DFT results

Calculations on NaAlI₄ [Pnma] with r²SCAN+rVV10 yield an rms atomic displacement of sodium per Cartesian direction at 298 K of 0.241 Å, an rms atomic displacement of aluminum per Cartesian direction at 298 K of 0.168 Å and an rms atomic displacement of iodine per Cartesian direction at 298 K of 0.200 Å.

With r²SCAN+rVV10, we obtain for YAsS₄ [P-1] an rms atomic displacement of yttrium per Cartesian direction at 298 K of 0.121 Å, an rms atomic displacement of arsenic per Cartesian direction at 298 K of 0.115 Å and an rms atomic displacement of sulfur per Cartesian direction at 298 K of 0.130 Å.

Calculations on Al₂O₃ [C2/m] with r2SCAN meta-GGA yield an rms atomic displacement of aluminum per Cartesian direction at 298 K of 0.056 Å and an rms atomic displacement of oxygen per Cartesian direction at 298 K of 0.061 Å.

With r2SCAN meta-GGA, we obtain for KNaZnO₂ [C2/c] an rms atomic displacement of potassium per Cartesian direction at 298 K of 0.157 Å, an rms atomic displacement of sodium per Cartesian direction at 298 K of 0.116 Å, an rms atomic displacement of zinc per Cartesian direction at 298 K of 0.099 Å and an rms atomic displacement of oxygen per Cartesian direction at 298 K of 0.114 Å.

Calculations on HfRuIrGa [F-43m] with r2SCAN meta-GGA yield an rms atomic displacement of hafnium per Cartesian direction at 298 K of 0.052 Å, an rms atomic displacement of ruthenium per Cartesian direction at 298 K of 0.054 Å, an rms atomic displacement of iridium per Cartesian direction at 298 K of 0.054 Å and an rms atomic displacement of gallium per Cartesian direction at 298 K of 0.067 Å.

With r²SCAN+rVV10, we obtain for KNa2Sb [Fm-3m] an rms atomic displacement of potassium per Cartesian direction at 298 K of 0.170 Å, an rms atomic displacement of sodium per Cartesian direction at 298 K of 0.161 Å and an rms atomic displacement of antimony per Cartesian direction at 298 K of 0.116 Å.

Calculations on C15 Laves phase BaRh₂ with r2SCAN meta-GGA yield an rms atomic displacement of barium per Cartesian direction at 298 K of 0.097 Å and an rms atomic displacement of rhodium per Cartesian direction at 298 K of 0.102 Å.

With r²SCAN+rVV10, we obtain for CuSn(NH₃)₂(OH)₆ [P-1] an rms atomic displacement of nitrogen per Cartesian direction at 298 K of 0.134 Å, an rms atomic displacement of hydrogen per Cartesian direction at 298 K of 0.186 Å, an rms atomic displacement of copper per Cartesian direction at 298 K of 0.115 Å, an rms atomic displacement of tin per Cartesian direction at 298 K of 0.095 Å and an rms atomic displacement of oxygen per Cartesian direction at 298 K of 0.122 Å.

Calculations on EuCuSF [P4/nmm] with r2SCAN meta-GGA yield an rms atomic displacement of europium per Cartesian direction at 298 K of 0.087 Å, an rms atomic displacement of copper per Cartesian direction at 298 K of 0.137 Å, an rms atomic displacement of sulfur per Cartesian direction at 298 K of 0.094 Å and an rms atomic displacement of fluorine per Cartesian direction at 298 K of 0.097 Å.

With r²SCAN+U, we obtain for Sr₃CaCoO₆ [R-3c] an rms atomic displacement of strontium per Cartesian direction at 298 K of 0.074 Å, an rms atomic displacement of calcium per Cartesian direction at 298 K of 0.071 Å, an rms atomic displacement of cobalt per Cartesian direction at 298 K of 0.057 Å and an rms atomic displacement of oxygen per Cartesian direction at 298 K of 0.079 Å.

With r2SCAN meta-GGA, we obtain for Ag₂ZnSiS₄ [Pc] an rms atomic displacement of silver per Cartesian direction at 298 K of 0.167 Å, an rms atomic displacement of zinc per Cartesian direction at 298 K of 0.121 Å, an rms atomic displacement of silicon per Cartesian direction at 298 K of 0.096 Å and an rms atomic displacement of sulfur per Cartesian direction at 298 K of 0.114 Å.

Calculations on TlCuHfS3 [Cmcm] with r2SCAN meta-GGA yield an rms atomic displacement of thallium per Cartesian direction at 298 K of 0.181 Å, an rms atomic displacement of copper per Cartesian direction at 298 K of 0.117 Å, an rms atomic displacement of hafnium per Cartesian direction at 298 K of 0.090 Å and an rms atomic displacement of sulfur per Cartesian direction at 298 K of 0.092 Å.

Calculations on NiGe2 [Cmce] with r2SCAN meta-GGA yield an rms atomic displacement of nickel per Cartesian direction at 298 K of 0.085 Å and an rms atomic displacement of germanium per Cartesian direction at 298 K of 0.083 Å.

Calculations on MgGa₂SiAs₄ [I-42m] with r2SCAN meta-GGA yield an rms atomic displacement of magnesium per Cartesian direction at 298 K of 0.108 Å, an rms atomic displacement of gallium per Cartesian direction at 298 K of 0.096 Å, an rms atomic displacement of silicon per Cartesian direction at 298 K of 0.086 Å and an rms atomic displacement of arsenic per Cartesian direction at 298 K of 0.089 Å.

With r2SCAN meta-GGA, we obtain for alpha-cristobalite BeF₂ an rms atomic displacement of beryllium per Cartesian direction at 298 K of 0.121 Å and an rms atomic displacement of fluorine per Cartesian direction at 298 K of 0.157 Å.

With r2SCAN meta-GGA, we obtain for Li₄(OH)₃Br [P2₁/m] an rms atomic displacement of lithium per Cartesian direction at 298 K of 0.147 Å, an rms atomic displacement of oxygen per Cartesian direction at 298 K of 0.135 Å, an rms atomic displacement of hydrogen per Cartesian direction at 298 K of 0.200 Å and an rms atomic displacement of bromine per Cartesian direction at 298 K of 0.150 Å.

With r2SCAN meta-GGA, we obtain for CaSnWO₆ [P-31c] an rms atomic displacement of calcium per Cartesian direction at 298 K of 0.092 Å, an rms atomic displacement of tin per Cartesian direction at 298 K of 0.078 Å, an rms atomic displacement of tungsten per Cartesian direction at 298 K of 0.077 Å and an rms atomic displacement of oxygen per Cartesian direction at 298 K of 0.090 Å.

With r2SCAN meta-GGA, we obtain for LiSiBO4 [I-4] an rms atomic displacement of lithium per Cartesian direction at 298 K of 0.112 Å, an rms atomic displacement of silicon per Cartesian direction at 298 K of 0.059 Å, an rms atomic displacement of boron per Cartesian direction at 298 K of 0.066 Å and an rms atomic displacement of oxygen per Cartesian direction at 298 K of 0.073 Å.

With r²SCAN+rVV10, we obtain for BiGeTe₃ [P-31m] an rms atomic displacement of bismuth per Cartesian direction at 298 K of 0.141 Å, an rms atomic displacement of germanium per Cartesian direction at 298 K of 0.126 Å and an rms atomic displacement of tellurium per Cartesian direction at 298 K of 0.134 Å.

With r2SCAN meta-GGA, we obtain for CdZnGe2P4 [I-4] an rms atomic displacement of cadmium per Cartesian direction at 298 K of 0.104 Å, an rms atomic displacement of zinc per Cartesian direction at 298 K of 0.101 Å, an rms atomic displacement of germanium per Cartesian direction at 298 K of 0.082 Å and an rms atomic displacement of phosphorus per Cartesian direction at 298 K of 0.085 Å.

With r²SCAN+U+rVV10, we obtain for Mn₂PdO₆ [C2/m] an rms atomic displacement of manganese per Cartesian direction at 298 K of 0.069 Å, an rms atomic displacement of palladium per Cartesian direction at 298 K of 0.064 Å and an rms atomic displacement of oxygen per Cartesian direction at 298 K of 0.077 Å.

Calculations on η-Ti₃Zn₃O with r2SCAN meta-GGA yield an rms atomic displacement of titanium per Cartesian direction at 298 K of 0.069 Å, an rms atomic displacement of zinc per Cartesian direction at 298 K of 0.077 Å and an rms atomic displacement of oxygen per Cartesian direction at 298 K of 0.069 Å.

Calculations on CuSi2P3 [Cc] with r2SCAN meta-GGA yield an rms atomic displacement of copper per Cartesian direction at 298 K of 0.088 Å, an rms atomic displacement of silicon per Cartesian direction at 298 K of 0.076 Å and an rms atomic displacement of phosphorus per Cartesian direction at 298 K of 0.075 Å.

Calculations on defect chalcopyrite CdAl₂Te₄ with r²SCAN+rVV10 yield an rms atomic displacement of cadmium per Cartesian direction at 298 K of 0.135 Å, an rms atomic displacement of aluminum per Cartesian direction at 298 K of 0.116 Å and an rms atomic displacement of tellurium per Cartesian direction at 298 K of 0.116 Å.